Calculated properties

Q: What does DFT-HSE06 give for SrHfSiO$_{5}$ (space group C2/c)?
A: The optical permittivity ε$_{opt}$ is 3.20, the n is 1.79, the birefringence Δn is 0.063, the R (below E$_{g}$) is 0.080 and the clamped-ion polarisability is 10.8 Å³ per formula unit.

Task: estimate the DFT-r2SCAN result for Zr2SnC MAX phase (space group P63/mmc).
Answer: a-axis resistivity at room temperature 14 μΩ-cm and electrical resistivity along the c axis at room temperature 30 μΩ-cm

Q: What does r2SCAN + SOC give for holes in Ge$_{2}$Sb$_{2}$Se$_{5}$ (space group P$\bar{3}$m1) (remark: The undoped crystal's own electrons and holes change the coefficient by 10 μV/K or more up to 10¹⁸ per cm³ at 600 K and up to 10¹⁹ at 900 K, and the second set's often at heavier doping and lower temperature too. Those values hang on the gap, and on giving electrons and holes the same relaxation time. r2SCAN usually makes a gap too narrow. HSE06 gives these bands a gap of 0.38 eV)?
A: The Seebeck coefficient (1e+18 cm⁻³ doping, 300 K) is 317 μV K⁻¹, the Seebeck coefficient (1e+19 cm⁻³ doping, 300 K) is 171 μV K⁻¹, the Seebeck coefficient (1e+20 cm⁻³ doping, 300 K) is 114 μV K⁻¹ and the Seebeck coefficient (1e+21 cm⁻³ doping, 300 K) is 48 μV K⁻¹.

Q: What does DFT-r2SCAN give for coesite (SiO$_{2}$)?
A: The frequency of the most intense IR-active phonon is 1069 cm-1, the infrared intensity I$_{IR}$ of the strongest IR-active phonon is 569 km/mol, the total IR intensity is 2534 km/mol and the highest polar longitudinal optical phonon frequency is 1264 cm-1.

Q: What does DFT-r2SCAN give for In$_{2}$(TeO$_{3}$)$_{3}$ (space group Pnma)?
A: The highest polar longitudinal optical phonon frequency is 736 cm-1.

Q: What does r2SCAN + SOC give for holes in CaTiGeO5 (space group C2/c)?
A: The max. power factor/τ (T = 300 K) is 21 ×10¹⁰ W/(m K² s), the max. power factor/τ (T = 600 K) is 35 ×10¹⁰ W/(m K² s) and the max. power factor/τ (T = 900 K) is 38 ×10¹⁰ W/(m K² s).

Task: estimate the r2SCAN+rVV10 result for YAgTe$_{2}$ (space group P3m1) (300 K).
Answer: κ$_{lat}$ (a axis) 1.1 W/(m·K), phonon thermal conductivity along b 1.1 W/(m·K) and lattice thermal conductivity along the c axis 0.66 W/(m·K)

Task: estimate the DFT-r2SCAN result for Tm6ReO12 (space group R-3) (at 300 K).
Answer: isochoric volumetric heat capacity 2.57 MJ/(m³ K)